| formula | symmetry | case | theory | Pd off-site displacement Δr [Å] |
|---|---|---|---|---|
| 4H-SiC | P63mc | Pd_C, polytype 4H, h site of the C sublattice, defect charge +2 | r2SCAN | 0.02 |